DFT results

Formula	Case	Theory	Remark	⁷³Ge principal hyperfine coupling constant of smallest magnitude [MHz]	Intermediate-magnitude principal value of the ⁷³Ge hyperfine tensor [MHz]	Largest-magnitude principal value of the ⁷³Ge hyperfine tensor [MHz]
Ge-I	Co at a substitutional site (Co_Ge), at the measured lattice, charge 0, spin 1/2, about C3v symmetry, nucleus: Ge with 4 Ge at 2.45 to 2.47 Å, 3.97 Å from the atom with the most spin, mean of 6 alike	HSE06 hybrid DFT	may be spin-contaminated; the isotropic part lacks core polarization	-2.41	-6.63	-7.35